DFT results

bismuth sulphide (Bi2S3), two-dimensional crystal by LAK => E_vac − E_VBM 6.8 eV
MoSSe, sheet, +2.4% uniaxial strain along a shortest lattice vector by PBE (remark: doubtful) => E_vac − E_VBM 5.2 eV
zinc tungsten oxide (ZnWO4), two-dimensional crystal, -1% in-plane biaxial strain by HSE06 => E_vac − E_VBM 8.8 eV
MoTe2, sheet by HSE06 => E_vac − E_VBM 5.2 eV
ordered HfS0.5Se1.5, two-dimensional crystal by PBEsol => E_vac − E_VBM 5.8 eV
ordered MoS0.5Se1.5, two-dimensional crystal by PBE (remark: doubtful) => E_vac − E_VBM 5.6 eV
Pt3SSe5, sheet, on the lattice of Sn3SSe5 by PBE (remark: doubtful) => E_vac − E_VBM 5.8 eV
SnSSe, sheet, +0.75% uniaxial strain in its plane, at right angles to a shortest lattice vector by MS2 => E_vac − E_VBM 6.4 eV